Computed values

At the LDA level, the (0 1 0) facet of titanium silicide TiSi (#65) (12.3 Å film) shows a density of states within about 0.2 eV of the Fermi level of 0.661 states/eV per atom.
At the PBEsol level, the (0 0 1) facet of tantalum niobium nitride TaNb4N5 (#87) (4.3 Å film) (remark: doubtful) shows a density of states within about 0.2 eV of the Fermi level of 0.571 states/eV per atom.
At the PBE level, the (10-10) facet of titanium tantalum carbide TiTaC2 (#166) (4.5 Å film) shows a density of states within about 0.2 eV of the Fermi level of 0.719 states/eV per atom.
At the PBE level, a (001)-oriented film of ruthenium cobalt silicide RuCoSi2 (about 9 Å thick, with Pt for the outermost Ru) shows a density of states within about 0.2 eV of the Fermi level of 0.656 states/eV per atom.
According to r²SCAN, a 2D sheet of 3R-NbS2 (1 layer) has a density of states within about 0.2 eV of the Fermi level of 0.841 states/eV per atom.
At the PBE level, the (100) surface of CaSb2 (Cmcm) (6.8 Å film) shows a density of states within about 0.2 eV of the Fermi level of 0.502 states/eV per atom.
According to PBEsol, the calcium gallium carbide CaGa2C2 (#10) has a density of states within about 0.2 eV of the Fermi level of 0.329 states/eV per atom.
According to PBE, the (11-20) facet of vanadium nickel fluoride VNiF (#160) (3.9 Å film) has a density of states within about 0.2 eV of the Fermi level of 1.289 states/eV per atom.
At the PBE level, the (100) surface of MgCu2O3 (Pmmn) (6.1 Å film) shows a density of states within about 0.2 eV of the Fermi level of 0.501 states/eV per atom, a spin polarisation near the Fermi level of 71.91 % and a largest spin moment on one atom of 0.385 μB.
According to PBE, the (11-20) surface of HfMoN2 (P-6m2) (8.8 Å film) has a density of states within about 0.2 eV of the Fermi level of 0.433 states/eV per atom.
At the LDA (VWN) level, the (0001) surface of Cu3Sn (P63/mmc) (6.5 Å film) shows a density of states within about 0.2 eV of the Fermi level of 0.411 states/eV per atom.
According to PBEsol+D3(BJ), a (0001)-oriented film of Te (about 14 Å thick, with S for the outermost Te) has a density of states within about 0.2 eV of the Fermi level of 0.296 states/eV per atom.
According to PBEsol, a (10-11)-oriented film of Li3Al2 intermetallic (about 11 Å thick ({411} on the underlying cubic axes), with Zn for the outermost Li) has a density of states within about 0.2 eV of the Fermi level of 0.257 states/eV per atom.
According to PBEsol, TiRh intermetallic (#166) has a density of states within about 0.2 eV of the Fermi level of 0.981 states/eV per atom and a mean Fermi velocity of 4.293 10⁵ m/s.
At the AM05 level, the (100) surface of Fe3Ni2 (C2/m) (5.7 Å film) shows a density of states within about 0.2 eV of the Fermi level of 1.117 states/eV per atom, a spin polarisation near the Fermi level of -58.64 % and a largest spin moment on one atom of 2.667 μB.
According to LDA, HfSTe (#156) has a density of states within about 0.2 eV of the Fermi level of 0.244 states/eV per atom and a mean Fermi velocity of 4.006 10⁵ m/s.
According to LDA, the chromium silicide CrSi (#198) has a density of states within about 0.2 eV of the Fermi level of 1.049 states/eV per atom.
At the LDA level, the (0 0 1) facet of palladium selenide Pd4Se (#114) (8.5 Å film) shows a density of states within about 0.2 eV of the Fermi level of 0.760 states/eV per atom.
At the r²SCAN level, the (100) surface of WTi5C6 (C2/m) (19.2 Å film) shows a density of states within about 0.2 eV of the Fermi level of 0.235 states/eV per atom.
At the PBEsol level, the (11-20) facet of AgAuCuSn intermetallic (#156) (6.3 Å film) (remark: doubtful: the k-mesh, or the interpolation on it, may be too coarse) shows a density of states within about 0.2 eV of the Fermi level of 0.351 states/eV per atom.
According to PBEsol, the (0 1 0) facet of iron nickel silicide Fe3NiSi2 (#38) (7.8 Å film) has a density of states within about 0.2 eV of the Fermi level of 0.727 states/eV per atom, a spin polarisation near the Fermi level of -12.60 % and a largest spin moment on one atom of 2.089 μB.
According to revPBE, the (1 0 0) facet of zirconium titanium cobalt silicide ZrTiCoSi2 (#119) (5.6 Å film) has a density of states within about 0.2 eV of the Fermi level of 0.781 states/eV per atom, a spin polarisation near the Fermi level of -6.00 % and a largest spin moment on one atom of 0.820 μB.
At the PBE level, NbTiO4 (Cmmm) shows a density of states within about 0.2 eV of the Fermi level of 0.599 states/eV per atom.
According to PBE, the (0 1 0) facet of copper indium telluride CuInTe2 (#12) (6.2 Å film) has a density of states within about 0.2 eV of the Fermi level of 0.803 states/eV per atom.
At the WC level, the (10-10) facet of NiAs-type NiTe (6.9 Å film) shows a density of states within about 0.2 eV of the Fermi level of 0.592 states/eV per atom.
According to PBEsol, B2 RuTi (Pm-3m) has a density of states within about 0.2 eV of the Fermi level of 0.271 states/eV per atom and a mean Fermi velocity of 6.340 10⁵ m/s.
According to PBE+D3(BJ), a sheet of CuZnAsBr (R3m) (1 layer) has a density of states within about 0.2 eV of the Fermi level of 0.248 states/eV per atom.
At the PBEsol level, the (0 0 1) facet of tantalum niobium silicide Ta2NbSi6 (#21) (19.8 Å film) shows a density of states within about 0.2 eV of the Fermi level of 0.572 states/eV per atom.
At the SCAN level, the (001) surface of GaAl2 (I4/mmm) (11.7 Å film) (remark: doubtful) shows a density of states within about 0.2 eV of the Fermi level of 0.382 states/eV per atom.
According to PBE, the (110) surface of TaNbRu2 (P4/mmm) (4.3 Å film) has a density of states within about 0.2 eV of the Fermi level of 1.179 states/eV per atom.
At the PBE level, the (0 0 1) facet of Ta2Mo intermetallic (#69) (20.4 Å film) shows a density of states within about 0.2 eV of the Fermi level of 0.965 states/eV per atom.
At the PBE+D3(BJ) level, a 2D sheet of beta-MoTe2 (2 layers) shows a density of states within about 0.2 eV of the Fermi level of 0.322 states/eV per atom.